First-principles data

ZrO2 + 6.25 at.% Mg + 12.5 at.% Nb (cation basis), orthorhombic Pbca, antipolar (zero pressure, one Zr26Nb4Mg2O64 SQS) was studied in r2SCAN+rVV10 (remark: not checked against measurements), where its energy relative to the polar Pca21 phase equals -7.3 meV per formula unit.

Within rev-vdW-DF2, the reaction Cu(hfac)(cod)* → Cu(CF3C(O)CC(CF3)O)(cod)* + H* on Al-terminated θ-CuAl2(001) precovered with 21.9 Cu per nm² (1.83 nm² cell, cod: 1,5-cyclooctadiene, hfac: hexafluoroacetylacetonate) (remark: this method missed its lab check on clean surfaces' barriers; the surface itself rearranges; the layer rearranges into a lower form than its reference; an adsorbed state may be short-lived; it may split as it lands; the barrier may be far too high, as the path may not begin at the reactant's lowest pose; counts from the reactant's rearranged layer; the top may be too high, as its layer is in a higher form than the reactant's; the layer is metastable) is found to have an activation barrier from the adsorbed reactant of 1.41 eV.

Within transition-state theory with Eckart tunneling on PBE0-D3(BJ)//ωB97X-D3(BJ), SiH(CH3)3 + HBr → SiBr(CH3)3 + H2 (gas-phase protonolysis) (remark: the same calculation in ωB97M-V missed its lab check on rates) is found to have a log10 of the rate constant in cm³ molecule⁻¹ s⁻¹ (100 °C, high-pressure limit) of -27.9, a log10 of the rate constant in cm³ molecule⁻¹ s⁻¹ (200 °C, high-pressure limit) of -24.7, a log10 of the rate constant in cm³ molecule⁻¹ s⁻¹ (300 °C, high-pressure limit) of -22.6 and a log10 of the rate constant in cm³ molecule⁻¹ s⁻¹ (400 °C, high-pressure limit) of -21.1.

Within DFT-r2SCAN, an extra Hf atom in hydrogenated amorphous silicon nitride (SiN:H) with 20% H (charge +1, mean over cells' lowest sites) (remark: the glass is a bond-switching model; charge or spin leaves the guest in some cells) is found to have a Bader charge of Hf of 2.16 e and a net spin moment of 1 μB.

Within LAK on r2SCAN geometries, a Ga atom (neighbours O at 1.82, 1.86 and 2.01 Å; H at 1.52 Å; nearest metal Ga at 2.97 Å; 1.52 Å from the defect) at interstitial H (charge -1; as H on metal; nearest metals Ga at 1.5 Å, Ga at 2.2 Å, Ga at 2.6 Å, Ga at 3.2 Å and Ga at 3.3 Å) in a-In-Ga-O (cation ratio In:Ga = 1:5) (remark: such values missed their lab check; a learned potential made the glass; usually not the lowest form at this charge) is found to have a quadrupole coupling C_Q of ⁷¹Ga of 34.1 MHz and a field-gradient asymmetry η of 0.59.

Within DFT-r2SCAN, an O atom (bonded to 4 In; 3.97 Å from the defect) at interstitial H (charge +1; as a hydroxyl; nearest metals Ga at 2.4 Å, Zn at 2.4 Å, Zn at 2.7 Å, In at 3.0 Å and In at 3.2 Å) in amorphous In-Ga-Zn oxide (In:Ga:Zn = 3:1:1) (remark: not checked against measurements; a learned potential made the glass; without the cell's charged background, about 0.2 eV higher per unit of positive charge; with the core hole its sign may differ) is found to have an initial-state O 1s binding-energy shift (relative to its element's mean in the defect-free film) of 0.19 eV and an initial-state O 1s binding-energy shift (relative to the same atom without the defect) of 0.07 eV.

An O atom (bonded to 2 Ga and 2 Zn at 1.87 to 2.05 Å) in amorphous mixed oxide of indium, gallium and zinc in the atomic proportions 1:3:6 (pristine, quenched model 7) was studied in DFT-r2SCAN (remark: such values missed their lab check; a learned potential made the glass; the sign means little, as η is near 1), where its quadrupole coupling C_Q of ¹⁷O equals 3.46 MHz and its field-gradient asymmetry η equals 0.97.

Within HSE06-D3(BJ)//r2SCAN+rVV10, the etch step (*Si)2(*SiH)Si• + SF4(g) → (*Si)2(*SiH)SiF + SF3(g) (the dangling bond taking F from SF4) on Si(100)-(2×1), with one H on each dimer atom (1.18 nm² cell) (remark: a structure isn't fully relaxed; its k-points omit Γ, so the gap may be too wide) is found to have a theoretical gap of the thin slab with its surface states (after the step, with any gaseous product gone) of 2.09 eV, a highest occupied level of the slab (after the step, with any gaseous product gone, relative to vacuum) of -5.70 eV and a lowest unoccupied level of the slab (after the step, with any gaseous product gone, relative to vacuum) of -3.62 eV.